r²SCAN run on P diffusion along the coincidence interface of Ir(111) with Si-terminated 3C-SiC(111), matched at 4:3 surface cells, rotated by 30°, SiC strained by 1.9% and 1.9% (remark: this method missed its lab check; an idealized interface) finished: substitutional phosphorus energy relative to the most stable phosphorus state there = 0.00 eV, relative stability of the P_Ir–V_Ir pair (energy above the most stable P state there) = 0.86 eV, energy of interstitial or interstitialcy P above the most favourable P configuration there = 1.71 eV